DFT results

formula & system & theory & remark & result \\
\hline
polar orthorhombic (Pca21) ZrO2 with Ga on 6.25% of the cation sites and compensating vacancies on 1.56% of the O sites & (111) film at +2% biaxial strain, one quasi-random Zr30Ga2O63 cell, uniform polarization reversal with oxygen crossing the cation planes, through Pbcm & HSE06 on r²SCAN+rVV10 geometries & not checked against measurements & ΔEsw (switching barrier) 178.2 meV per formula unit \\
wurtzite-structure Al0.67Sc0.33N containing 2.08 at.% magnesium and 2.08 at.% silicon relative to total cations & 0 GPa, one Al30Sc16SiMgN48 quasirandom supercell, lowest of the unconstrained ferroelectric switching paths found, 48 formula units & DFT-PBEsol & not checked against measurements & ΔEsw (switching barrier) 56.3 meV per formula unit \\
polar orthorhombic (Pca21) HfO2 with Y on 6.25% of the cation sites and Nb on 6.25% of the cation sites & (001) film at +2% biaxial strain, one quasi-random Hf28Y2Nb2O64 cell, uniform polarization reversal with oxygen crossing the cation planes, through Pbcm & DFT-r2SCAN & not checked against measurements & ΔEsw (switching barrier) 184.3 meV per formula unit; energy of the polarization-reversed state with respect to the starting state, for a fixed dopant arrangement 1.4 meV per formula unit; spontaneous polarization Ps (half the switched charge along c) 74.0 μC/cm2 \\
polar orthorhombic (Pca21) Hf0.5Zr0.5O2 with Sr on 3.12% of the cation sites and compensating vacancies on 1.56% of the O sites & (111) film, in-plane biaxial strain 0%, a single quasi-random Zr16Hf15SrO63 configuration, best (lowest) unconstrained path found for reversing P in 32 f.u. & DFT-PBEsol & not checked against measurements & ΔEsw (switching barrier) 44.2 meV per formula unit \\
wurtzite-structure Al0.75Sc0.25N containing 4.17 at.% magnesium and 4.17 at.% hafnium relative to total cations & fully relaxed, one Al32Sc12Hf2Mg2N48 SQS, uniform switching through the layered hexagonal (P6_3/mmc) structure & HSE06 on r²SCAN+rVV10 geometries & not checked against measurements & ΔEsw (switching barrier) 85.4 meV per formula unit \\
polar orthorhombic (Pca21) ZrO2 with Nd on 6.25% of the cation sites and compensating vacancies on 1.56% of the O sites & Zr30Nd2O63 SQS (one configuration), (001) film strained biaxially by 0%, collective polarization reversal with role reversal of polar and spacer layers & DFT-r2SCAN & not checked against measurements & ΔEsw (switching barrier) 31.7 meV per formula unit; energy of the polarization-reversed state with respect to the starting state, for a fixed dopant arrangement 21.5 meV per formula unit; spontaneous polarization Ps (half the switched charge along c) 43.9 μC/cm2 \\
polar orthorhombic (Pca21) ZrO2 with La on 6.25% of the cation sites and compensating vacancies on 1.56% of the O sites & (111) epitaxial film, biaxial strain of -1%, alloy modelled by one Zr30La2O63 SQS, spatially uniform switching via a tetragonal structure & DFT-r2SCAN & not checked against measurements & ΔEsw (switching barrier) 47.7 meV per formula unit; energy of the polarization-reversed state with respect to the starting state, for a fixed dopant arrangement 42.1 meV per formula unit; spontaneous polarization Ps (half the switched charge along c) 44.4 μC/cm2 \\
polar o-ZrO2 co-doped on the cation sublattice with Mg (3.12%) and W (3.12%) & zero stress, single Zr30MgWO64 SQS, homogeneous polarization switching via the tetragonal phase & DFT-r2SCAN & not checked against measurements & ΔEsw (switching barrier) 36.0 meV per formula unit; energy of the polarization-reversed state with respect to the starting state, for a fixed dopant arrangement -1.5 meV per formula unit; spontaneous polarization Ps (half the switched charge along c) 50.2 μC/cm2 \\
wurtzite-structure AlN containing 8.33 at.% magnesium and 8.33 at.% titanium relative to total cations & (0001)-oriented film at +1% epitaxial strain, biaxial, one Al40Mg4Ti4N48 special quasirandom structure, uniform switching through the hexagonal layered (h-BN-type) phase & r²SCAN+rVV10 & not checked against measurements & ΔEsw (switching barrier) 248.3 meV per formula unit; energy of the polarization-reversed state with respect to the starting state, for a fixed dopant arrangement 5.6 meV per formula unit; spontaneous polarization Ps (half the switched charge along c) 123.8 μC/cm2 \\
polar o-Hf0.5Zr0.5O2 co-doped on the cation sublattice with Ge (3.12%) and Ti (3.12%) & zero external stress, single Hf15Zr15GeTiO64 SQS cell, concerted ferroelectric switching by O migration across the cation layers via Pbcm & r²SCAN+rVV10 & not checked against measurements & ΔEsw (switching barrier) 145.3 meV per formula unit; energy of the polarization-reversed state with respect to the starting state, for a fixed dopant arrangement 0.0 meV per formula unit; spontaneous polarization Ps (half the switched charge along c) 72.7 μC/cm2 \\
wurtzite ZnO with La on 8.33% of the cation sites and compensating vacancies on 4.17% of the cation sites & stress-free, one quasi-random Zn42La4O48 cell, lowest unconstrained path found for polarization reversal in 48 formula units & r²SCAN+rVV10 & not checked against measurements & ΔEsw (switching barrier) 60.3 meV per formula unit \\
polar orthorhombic (Pca21) Hf0.5Zr0.5O2 with Ba on 6.25% of the cation sites and compensating vacancies on 3.12% of the O sites & (111) film at 0% biaxial strain, one quasi-random Hf15Zr15Ba2O62 cell, uniform polarization reversal with oxygen crossing the cation planes, through Pbcm & r²SCAN+rVV10 & not checked against measurements & ΔEsw (switching barrier) 125.7 meV per formula unit; energy of the polarization-reversed state with respect to the starting state, for a fixed dopant arrangement 0.0 meV per formula unit; spontaneous polarization Ps (half the switched charge along c) 60.0 μC/cm2; spontaneous polarisation normal to the film surface, Ps,⊥ 34.8 μC/cm2 \\
w-GaN with Mg at 18.8% of the metal sites and charge-balancing vacancies at 6.25% of the N sites & 0 GPa, one Ga39Mg9N45 quasirandom supercell, lowest of the unconstrained ferroelectric switching paths found, 48 formula units & DFT (LDA) & not checked against measurements & ΔEsw (switching barrier) 85.6 meV per formula unit \\
wurtzite ZnO alloyed with Cd at 25% of the cation sites & (0001)-oriented film at +2% epitaxial strain, biaxial, one Zn36Cd12O48 special quasirandom structure, uniform switching through the hexagonal layered (h-BN-type) phase & DFT-r2SCAN & not checked against measurements & ΔEsw (switching barrier) 140.7 meV per formula unit; energy of the polarization-reversed state with respect to the starting state, for a fixed dopant arrangement 0.8 meV per formula unit; spontaneous polarization Ps (half the switched charge along c) 69.5 μC/cm2 \\
wurtzite-type Al0.75Sc0.25N containing O at 6.25% of anion sites and charge-balancing cation vacancies at 2.08% of cation sites & (0001)-oriented film at -3% epitaxial strain, biaxial, one Al35Sc12N45O3 special quasirandom structure, uniform switching through the hexagonal layered (h-BN-type) phase & DFT-PBEsol & not checked against measurements & ΔEsw (switching barrier) 462.6 meV per formula unit; energy of the polarization-reversed state with respect to the starting state, for a fixed dopant arrangement 9.3 meV per formula unit \\
orthorhombic (oIII, Pca2_1) Hf0.5Zr0.5O2 with 3.12% of its oxygen sites left vacant without charge compensation & (111) film with εxx = εyy = 0% in the film plane, one Hf16Zr16O62 SQS supercell, homogeneous reversal via space group Pbcm, O atoms traversing the cation planes & DFT (LDA) & not checked against measurements & ΔEsw (switching barrier) 130.9 meV per formula unit; energy of the polarization-reversed state with respect to the starting state, for a fixed dopant arrangement 1.6 meV per formula unit; spontaneous polarization Ps (half the switched charge along c) 64.5 μC/cm2 \\
polar orthorhombic (Pca21) ZrO2 with Sr on 6.25% of the cation sites and compensating vacancies on 3.12% of the O sites & (111) film with εxx = εyy = -2% in the film plane, one Zr30Sr2O62 SQS supercell, homogeneous reversal via space group Pbcm, O atoms traversing the cation planes & HSE06 on r²SCAN+rVV10 geometries & not checked against measurements & ΔEsw (switching barrier) 134.1 meV per formula unit \\
orthorhombic (oIII, Pca2_1) ZrO2 with 1.56% of its oxygen sites left vacant without charge compensation & (001) film, in-plane strain 0% (biaxial), Zr32O63 cell, uniform P → −P via Pbcm, O ions crossing cation planes & DFT (LDA) & not checked against measurements & ΔEsw (switching barrier) 118.9 meV per formula unit; energy of the polarization-reversed state with respect to the starting state, for a fixed dopant arrangement 0.1 meV per formula unit; spontaneous polarization Ps (half the switched charge along c) 64.9 μC/cm2 \\
polar orthorhombic (Pca21) HfO2 with Ca on 6.25% of the cation sites and compensating vacancies on 3.12% of the O sites & (001) film, in-plane biaxial strain -2%, a single quasi-random Hf30Ca2O62 configuration, best (lowest) unconstrained path found for reversing P in 32 f.u. & DFT (LDA) & not checked against measurements; the path passes a structure below both polar states & ΔEsw (switching barrier) 28.7 meV per formula unit \\
polar o-ZrO2 co-doped on the cation sublattice with Sc (6.25%) and V (6.25%) & zero stress, single Zr28Sc2V2O64 SQS, homogeneous polarization switching via the tetragonal phase & HSE06 on r²SCAN+rVV10 geometries & not checked against measurements; the path passes a structure below both polar states & ΔEsw (switching barrier) 10.6 meV per formula unit \\
polar orthorhombic (Pca21) ZrO2 with Zn on 3.12% of the cation sites and Mo on 3.12% of the cation sites & stress-free, one quasi-random Zr30ZnMoO64 cell, uniform polarization reversal through the tetragonal structure & DFT-r2SCAN & not checked against measurements & ΔEsw (switching barrier) 22.2 meV per formula unit; energy of the polarization-reversed state with respect to the starting state, for a fixed dopant arrangement -1.7 meV per formula unit; spontaneous polarization Ps (half the switched charge along c) 49.3 μC/cm2 \\
wurtzite-structure GaN containing 4.17 at.% calcium and 4.17 at.% germanium relative to total cations & 0 GPa, one Ga44Ca2Ge2N48 quasirandom supercell, lowest of the unconstrained ferroelectric switching paths found, 48 formula units & HSE06 on r²SCAN+rVV10 geometries & not checked against measurements & ΔEsw (switching barrier) 101.7 meV per formula unit \\
polar orthorhombic (Pca21) HfO2 with Sn on 6.25% of the cation sites & (001) film at 0% biaxial strain, one quasi-random Hf30Sn2O64 cell, uniform polarization reversal with oxygen crossing the cation planes, through Pbcm & DFT-PBEsol & not checked against measurements & ΔEsw (switching barrier) 170.3 meV per formula unit; energy of the polarization-reversed state with respect to the starting state, for a fixed dopant arrangement 0.2 meV per formula unit; spontaneous polarization Ps (half the switched charge along c) 69.2 μC/cm2 \\
polar o-HfO2 co-doped on the cation sublattice with Mg (3.12%) and Ta (6.25%) & 0 GPa, one Hf29Ta2MgO64 quasirandom supercell, lowest of the unconstrained ferroelectric switching paths found, 32 formula units & r²SCAN+rVV10 & not checked against measurements & ΔEsw (switching barrier) 56.0 meV per formula unit \\
wurtzite-structure GaN containing 16.7 at.% lithium and 16.7 at.% niobium relative to total cations & fully relaxed, one Ga32Li8Nb8N48 SQS, uniform switching through the layered hexagonal (P6_3/mmc) structure & HSE06 on r²SCAN+rVV10 geometries & not checked against measurements; a structure has almost no gap, so the k-mesh may be too coarse & ΔEsw (switching barrier) 179.3 meV per formula unit \\
polar orthorhombic (Pca21) HfO2 with Y on 6.25% of the cation sites and compensating vacancies on 1.56% of the O sites & (111) film at -3% biaxial strain, one quasi-random Hf30Y2O63 cell, uniform polarization reversal with oxygen crossing the cation planes, through Pbcm & r²SCAN+rVV10 & not checked against measurements & ΔEsw (switching barrier) 140.6 meV per formula unit; energy of the polarization-reversed state with respect to the starting state, for a fixed dopant arrangement 11.1 meV per formula unit; spontaneous polarization Ps (half the switched charge along c) 66.2 μC/cm2; spontaneous polarisation normal to the film surface, Ps,⊥ 39.9 μC/cm2 \\
polar o-HfO2 co-doped on the cation sublattice with Mg (6.25%) and W (6.25%) & 0 GPa, one Hf28Mg2W2O64 quasirandom supercell, lowest of the unconstrained ferroelectric switching paths found, 32 formula units & DFT-r2SCAN & not checked against measurements & ΔEsw (switching barrier) 47.3 meV per formula unit \\
orthorhombic Pca2₁ Hf0.5Zr0.5O2 & Hf16Zr16O64 SQS (one configuration), (101) film strained biaxially by -1%, collective polarization reversal with role reversal of polar and spacer layers & DFT (LDA) & not checked against measurements & ΔEsw (switching barrier) 79.2 meV per formula unit; spontaneous polarization Ps (half the switched charge along c) 58.8 μC/cm2 \\
wurtzite BeO alloyed with Mg at 16.7% of the cation sites & 0 GPa, one Be40Mg8O48 quasirandom supercell, lowest of the unconstrained ferroelectric switching paths found, 48 formula units & DFT-r2SCAN & not checked against measurements & ΔEsw (switching barrier) 38.9 meV per formula unit \\
wurtzite-structure AlN containing 16.7 at.% zinc and 16.7 at.% zirconium relative to total cations & (0001) film, in-plane biaxial strain +3%, a single quasi-random Al32Zn8Zr8N48 configuration, best (lowest) unconstrained path found for reversing P in 48 f.u. & r²SCAN+rVV10 & not checked against measurements & ΔEsw (switching barrier) 57.4 meV per formula unit \\
wurtzite AlN with Zn on 4.17% of the cation sites and Sn on 4.17% of the cation sites & stress-free, one quasi-random Al44Zn2Sn2N48 cell, lowest unconstrained path found for polarization reversal in 48 formula units & DFT-PBEsol & not checked against measurements & ΔEsw (switching barrier) 88.9 meV per formula unit \\
wurtzite AlN with Zn on 16.7% of the cation sites and Ti on 16.7% of the cation sites & (0001) film at +3% biaxial strain, one quasi-random Al32Zn8Ti8N48 cell, lowest unconstrained path found for polarization reversal in 48 formula units & DFT (LDA) & not checked against measurements & ΔEsw (switching barrier) 63.6 meV per formula unit \\